V_N carrying 2 extra F atoms near the Si3N4 interface with the polar faces of GaN, depth 1.4 Å in a-Si3N4 from interface 2 with the N face (000-1) of GaN
functional: DFT (r2SCAN)
remark: one site in one model; shallow levels aren't counted
stable charge state at the VBM of GaN: 2 e
favored charge state under n-type-limit conditions, EF = EC of GaN: -1 e

N on O's site near the interface of SiO2 on the polar faces of GaN, 5.8 Å into the amorphous SiO2 from interface 1, the Ga face, (0001), of GaN against SiO2, at a site bonded to 2 Si
functional: DFT (r2SCAN)
remark: one site in one model; shallow levels aren't counted
stable charge state at the VBM of GaN: 0.00 e
favored charge state under n-type-limit conditions, EF = EC of GaN: -1 e